Computed values

Nd2GeO5 in P21/c, (100) surface / the study of adsorption in HSE06+D4 (starting from r2SCAN's structures) / adsorption energy of OH by HSE06+D4 1.85 eV
Ba₈Hf₃Sb₄O₂₄ in Cmmm / r²SCAN / net magnetic moment 0.0 μB per atom
MoReN (molybdenum rhenium nitride) in Pnnm / r²SCAN / volume 12 Å³ per atom
Ba2MgO3 in Immm, (015) surface / r²SCAN / surface energy 0.4 J/m²
Sr12RuGe3H6O4 in Im-3 / r²SCAN / net magnetic moment 0.0 μB per atom
Cu2MgHfTe4 in P-42m / HSE06 with spin-orbit coupling / calculated band gap 2.2 eV
Zr2TiO6 in P321 / HSE06 / calculated band gap 4.9 eV
Ba10CuB5N12 in P4/mmm, (110) surface / r²SCAN / work function 2.2 eV